Calculated properties

Q: What does HISS give for Co2SnGe (P21/c)?
A: The computed bandgap is 0.0 eV.

Q: What does rMS-RPBEl give for La2Pt3PdSn2 (P3m1)?
A: The computed bandgap is 0.0 eV.

Q: What does HSE06 give for a (100)-oriented surface of PbCs2Br4 (C2/m) (d_slab = 18.7 Å)?
A: The computed bandgap is 3.7 eV.

Task: estimate the HISS result for Cu2ScSi (Cmcm).
Answer: computed bandgap 0.0 eV